Computed values

Crystal; Symmetry; Case; Method; Remark; Density of states within about 0.4 eV of the Fermi level [states/eV per atom]
SbP; P-1; neutral Sb-on-P antisite, 36-atom cell; r2SCAN+rVV10; doubtful: the cells may differ in a second way, such as a distortion that only some of them made, so their differences needn't come from the stated change; 0.157